DFT results

Compound & Symmetry & Case & Theory & Remark & Surface energy γ [J/m^2] \\
\hline
La7Mo7O30 & R-3 & (11-20) surface & r2SCAN+U & - & 0.47 \\
AgHg6InSi4O4F24 & P1 & (110) surface & r2SCAN meta-GGA & may be polar & 0.51 \\
Y3GeO7 & C2221 & (011) surface & r2SCAN meta-GGA & - & 0.86 \\
Ta4H3 & I-43d & (110) surface & r2SCAN meta-GGA & - & 2.09 \\